Simulation summary

- AlMe2Cl adsorbed on the bare RuO2(110) surface, coverage 0.85 per nm², reacted: split into AlCH3Cl (on O and Ru) and CH3 (on O), 1 Al-C bond opened: rev-vdW-DF2 (remark: the same calculation in r2SCAN+rVV10 missed its lab check; counts from the monomer, though the vapour can be largely dimers; other products may be lower) reactive adsorption energy from the gas (negative if exothermic) -3.95 eV
- CN on the (101) face of low-cristobalite SiO2 bearing 4.9 single silanol groups per nm², coverage 0.61 per nm², reacted: CHNO (with OH from the surface, on Si): RPBE-D3//r2SCAN+rVV10 (remark: the same calculation in r2SCAN+rVV10 missed its lab check; other products may be lower) reactive adsorption energy from the gas (negative if exothermic) -1.45 eV
- HBr/bixbyite-In2O3(111) (clean surface), coverage 0.56 per nm², reacted: split into Br (on In) and H (on O), 1 Br-H bond opened: ωB97M-V//r2SCAN+rVV10 (remark: not checked against measurements; other products may be lower) reactive adsorption energy from the gas (negative if exothermic) -3.11 eV
- AlMe2Cl adsorbed on bare diamond(100), with symmetric dimers (2×1), coverage 0.99 per nm², reacted: split into AlCH2Cl (on C), CH3 (on C) and H (on C), 1 Al-C and 1 C-H bonds opened: ωB97M-V//r2SCAN+rVV10 (remark: the same calculation in r2SCAN+rVV10 missed its lab check; counts from the monomer, though the vapour can be largely dimers; other products may be lower) reactive adsorption energy from the gas (negative if exothermic) -7.09 eV
- Si2H6 on Cl-terminated Si0.5Ge0.5(100)-(2×1), with one Cl per dimer atom, coverage 0.82 per nm², reacted: split into SiH3Cl (with Cl from the surface, unbound) and SiH3 (on Ge), 1 Si-Si bond opened: ωB97M-V//r2SCAN+rVV10 (remark: not checked against measurements; one random arrangement of the alloy; other products may be lower) reactive adsorption energy from the gas (negative if exothermic) -1.08 eV
- SiCl4 adsorption on clean P4_2/mnm SnO2(110), coverage 0.78 per nm², reacted: split into SiCl3 (on O and Sn) and Cl (on Sn), 1 Si-Cl bond opened: HSE06-D3//r2SCAN+rVV10 (remark: not checked against measurements; depends on the slab's thickness; other products may be lower) reactive adsorption energy from the gas (negative if exothermic) -3.07 eV
- SiCl2 on the bare tungsten (110) surface, coverage 0.88 per nm², reacted: split into SiCl (on W) and Cl (on W), 1 Si-Cl bond opened: r2SCAN+rVV10 (remark: this method missed its lab check; other products may be lower) reactive adsorption energy from the gas (negative if exothermic) -4.93 eV
- HBr adsorbate on a clean MgO(100) substrate, coverage 0.71 per nm², reacted: split into Br (on Mg) and H (on O), 1 Br-H bond opened: ωB97M-V//r2SCAN+rVV10 (remark: not checked against measurements; other products may be lower) reactive adsorption energy from the gas (negative if exothermic) -1.45 eV
- SiCl2(ads) on bare α-phase Al2O3(0001), coverage 0.73 per nm², reacted: split into Si (on O) and 2 × Cl (on Al), 2 Si-Cl bonds opened: HSE06-D3//r2SCAN+rVV10 (remark: not checked against measurements) reactive adsorption energy from the gas (negative if exothermic) -4.34 eV
- HCl adsorbed on fluorinated wurtzite ZnO(0001), with 5.6 bridging F per nm², coverage 0.92 per nm², reacted: split into Cl (on Zn) and H (on O), 1 Cl-H bond opened: rev-vdW-DF2//r2SCAN+rVV10 (remark: not checked against measurements; the slab has an unscreened polarization field) reactive adsorption energy from the gas (negative if exothermic) -1.22 eV
- EtSH adsorbed on bare monoclinic HfO2(001), coverage 0.95 per nm², reacted: split into C2H5S (on Hf) and H (on O), 1 S-H bond opened: rev-vdW-DF2//r2SCAN+rVV10 (remark: not checked against measurements; the surface is metastable, as it has a lower form; other products may be lower) reactive adsorption energy from the gas (negative if exothermic) -1.67 eV
- SF4 adsorbed on Si(100)-(2×1), with one OH and one H on each dimer, and every OH on the same side of the row, coverage 0.85 per nm², reacted: split into SF2 (unbound) and 2 × F (on Si), 2 S-F bonds opened: HSE06-D3//r2SCAN+rVV10 (remark: not checked against measurements; other products may be lower) reactive adsorption energy from the gas (negative if exothermic) -2.18 eV
- adsorbed HBr on unpassivated Ge(100) with a p(2×2) buckled-dimer reconstruction, coverage 0.78 per nm², reacted: split into Br (on Ge) and H (on Ge), 1 Br-H bond opened: r2SCAN+rVV10 (remark: this method missed its lab check) reactive adsorption energy from the gas (negative if exothermic) -2.15 eV
- SiCl4 adsorbed on Ir(111)-(2×2)-O with 0.25 ML O in fcc hollows, coverage 0.98 per nm², reacted: split into SiCl3 (on Ir and O) and Cl (on Ir), 1 Si-Cl bond opened: vdW-DF2 (remark: not checked against measurements; other products may be lower) reactive adsorption energy from the gas (negative if exothermic) -1.27 eV
- HfCl4/bixbyite-Y2O3(111) (clean surface), coverage 0.52 per nm², reacted: split into HfCl3 (on O and Y) and Cl (on Y), 1 Hf-Cl bond opened: RPBE-D3//r2SCAN+rVV10 (remark: not checked against measurements; other products may be lower) reactive adsorption energy from the gas (negative if exothermic) -4.44 eV
- SiH3Cl adsorbate on a clean NiAl(110) substrate, coverage 1.08 per nm², reacted: split into SiH3 (on Ni) and Cl (on Al and Ni), 1 Si-Cl bond opened: vdW-DF2 (remark: the same calculation in r2SCAN+rVV10 missed its lab check; other products may be lower) reactive adsorption energy from the gas (negative if exothermic) -0.34 eV
- WF6 adsorbed on bare C54-TiSi2(001), coverage 0.64 per nm², reacted: split into WF4 (on Si and Ti), F (on Si and Ti) and F (on Ti), 2 W-F bonds opened: r2SCAN+rVV10 (remark: not checked against measurements; the thin slab distorts; the surface is metastable, as it has a lower form; other products may be lower) reactive adsorption energy from the gas (negative if exothermic) -5.18 eV
- O2/CoSi2(111) adsorption system, bare substrate with Si-Co-Si trilayer termination, coverage 0.91 per nm², reacted: split into 2 × O (on Si), 1 O-O bond opened: RPBE (remark: not checked against measurements; other products may be lower) reactive adsorption energy from the gas (negative if exothermic) -4.79 eV
- TiBr4/(2×2)-O/Ru(0001) with a quarter monolayer of hcp-site O, coverage 0.99 per nm², reacted: split into TiBr3 (on O and Ru) and Br (on Ru), 1 Br-Ti bond opened: rev-vdW-DF2 (remark: not checked against measurements; other products may be lower) reactive adsorption energy from the gas (negative if exothermic) -3.21 eV
- HBr on clean anatase TiO2(101), coverage 0.86 per nm², reacted: split into Br (on Ti) and H (on O), 1 Br-H bond opened: rev-vdW-DF2//r2SCAN+rVV10 (remark: not checked against measurements; other products may be lower) reactive adsorption energy from the gas (negative if exothermic) -0.95 eV
- F2/monolayer MoS2, freestanding, coverage 0.72 per nm², reacted: split into 2 × F (on S), 1 F-F bond opened: HSE06-D3//r2SCAN+rVV10 (remark: not checked against measurements; other products may be lower) reactive adsorption energy from the gas (negative if exothermic) -1.69 eV
- O3 on the clean Ta-terminated (0001) surface of θ-TaN, coverage 1.12 per nm², reacted: split into 3 × O (on Ta), 2 O-O bonds opened: vdW-DF2 (remark: the same calculation in r2SCAN+rVV10 missed its lab check; the surface is metastable, as it has a lower form) reactive adsorption energy from the gas (negative if exothermic) -17.78 eV
- Al(CH3)2Cl/Mo(110) (clean surface), coverage 0.89 per nm², reacted: split into AlC2H6 (on Mo) and Cl (on Mo), 1 Al-Cl bond opened: r2SCAN+rVV10 (remark: this method missed its lab check; counts from the monomer, though the vapour can be largely dimers; other products may be lower) reactive adsorption energy from the gas (negative if exothermic) -2.77 eV
- GeH4 adsorbate on a clean AlN(10-10) substrate, coverage 1.08 per nm², reacted: split into GeH3 (on N) and H (on Al), 1 Ge-H bond opened: RPBE-D3//r2SCAN+rVV10 (remark: not checked against measurements; other products may be lower) reactive adsorption energy from the gas (negative if exothermic) -1.83 eV
- HF adsorbed on bare tetragonal W2N(001), of the β-Mo2N type, coverage 0.68 per nm², reacted: split into F (on W) and H (on W), 1 F-H bond opened: vdW-DF2 (remark: the same calculation in r2SCAN+rVV10 missed its lab check; the clean slab has a lower form in this method; the surface is metastable, as it has a lower form; other products may be lower) reactive adsorption energy from the gas (negative if exothermic) -2.73 eV
- ZrCl4 on the bare titanium (0001) surface, coverage 0.84 per nm², reacted: split into ZrCl2 (on Ti) and 2 × Cl (on Ti), 2 Zr-Cl bonds opened: vdW-DF2 (remark: the same calculation in r2SCAN+rVV10 missed its lab check; other products may be lower) reactive adsorption energy from the gas (negative if exothermic) -4.19 eV
- O2 adsorbed on bare Ni(111), coverage 1.20 per nm², reacted: split into 2 × O (on Ni), 1 O-O bond opened: vdW-DF2 (remark: the same calculation in r2SCAN+rVV10 missed its lab check; other products may be lower) reactive adsorption energy from the gas (negative if exothermic) -4.57 eV
- XeF2 adsorbed on bare monoclinic ZrO2(-111), coverage 0.75 per nm², reacted: split into Xe (on Zr) and 2 × F (on Zr), 2 Xe-F bonds opened: ωB97M-V//r2SCAN+rVV10 (remark: not checked against measurements; other products may be lower) reactive adsorption energy from the gas (negative if exothermic) -3.18 eV
- MeSO3H adsorbed on bare TiN(100), coverage 0.86 per nm², reacted: split into CH3SO2 (on Ti) and OH (on Ti), 1 S-O bond opened: r2SCAN+rVV10 (remark: this method missed its lab check; other products may be lower) reactive adsorption energy from the gas (negative if exothermic) -4.18 eV
- ClF3 adsorption on hydroxylated hexagonal La2O3(0001), OH coverage 10.0 nm⁻², coverage 0.83 per nm², reacted: split into F2Cl (on La) and F (on La), 1 Cl-F bond opened: ωB97M-V//r2SCAN+rVV10 (remark: not checked against measurements; one of several forms of this termination; the surface is metastable, as it has a lower form; other products may be lower) reactive adsorption energy from the gas (negative if exothermic) -5.16 eV
- WCl5 on unpassivated NiSi(010) in Pnma notation (short axis = b), coverage 0.89 per nm², reacted: split into WCl4 (on Ni and Si) and Cl (on Si), 1 W-Cl bond opened: r2SCAN+rVV10 (remark: not checked against measurements; the thin slab distorts; the surface is metastable, as it has a lower form; other products may be lower) reactive adsorption energy from the gas (negative if exothermic) -3.94 eV
- SiH4 adsorbed on bare α-MoO3(010), coverage 0.77 per nm², reacted: split into SiH2 (on O) and H2 (unbound), 2 Si-H bonds opened and 1 H-H bond formed: RPBE-D3//r2SCAN+rVV10 (remark: not checked against measurements; electrons probably enter the slab's conduction band, so it's sensitive to the cell and method; other products may be lower) reactive adsorption energy from the gas (negative if exothermic) -1.46 eV